Crystal  System  Functional  Remark  Zn 1s binding energy shift in the initial-state approximation, relative to the Zn mean in the pristine film [eV]  Zn 1s binding energy shift in the initial-state approximation, relative to the same atom without the defect [eV]
a-InGaZnO4 (cooling rate 270 K/ps)  Zn atom (bonded to 5 O; 3.91 Å from the defect) at interstitial H (charge -1; as H on metal; nearest metals Ga at 1.7 Å, Zn at 1.8 Å, Zn at 2.6 Å, In at 3.0 Å and Ga at 3.1 Å)  DFT (r2SCAN)  not checked against measurements; a learned potential made the glass; usually not the lowest form at this charge; without the cell's charged background, about 0.2 eV higher per unit of positive charge; with the core hole its sign may differ  0.28  0.01